{"compound": "In5Ag6Mg", "space_group": "C2/m", "method": "r²SCAN", "absorption cross section per particle volume (C_abs/V) for a small sphere immersed in water, 400 to 700 nm [μm²/μm³]": 9.5, "absorption cross section per particle volume (C_abs/V) for a small sphere immersed in water, 700 to 1350 nm [μm²/μm³]": 2.1}
{"compound": "C4H7N2O3PZn", "space_group": "P212121", "method": "HSE06", "computed direct gap Eg^dir [eV]": 6.04, "computed electronic band gap Eg with SOC included [eV]": 6.04}
{"compound": "La5Ni2Zn", "space_group": "I4/mcm", "method": "r²SCAN", "net spin moment [μB/atom]": 0.1}
{"compound": "Fe3CuAl4", "space_group": "P4/mmm", "method": "r²SCAN", "density ρ [g cm⁻³]": 5.67}